First-principles data

Within r2SCAN+rVV10, the reaction O-SiH2(NEt2)* + N2O → O-SiH(NEt2)(OH)* + N2 (oxidant's insertion; following O-H* + SiH2(NEt2)2 → O-SiH2(NEt2)* + HNEt2; the grafted Si is bonded to one O of the surface) on α-cristobalite SiO2(101) with 4.9 single Si-OH groups per nm² (surface cell area 1.63 nm²) is found to have a ΔZPE‡ (transition state minus adsorbed state) of -0.09 eV, a zero-point energy correction to the transition-state energy relative to the separated reactants of -0.07 eV, a zero-point correction to E_ads before reaction of 0.02 eV and a zero-point energy correction to the reaction energy from the separated reactants to the separated products of 0.01 eV.